Calculated properties

La2YRhPd2Sn3(010) surface (space group Amm2), 6.5-Å-thick slab / HISS / density of states within about 0.2 eV of the Fermi energy: 0.447 states/eV per atom
BaNi2Ge (space group P63/mmc) / r2SCAN / density of states within about 0.2 eV of the Fermi energy: 0.730 states/eV per atom